- LiZn14Pd4AlO20 (P-42m): DD-r²SCANH with spin-orbit coupling calculated energy gap 2.56 eV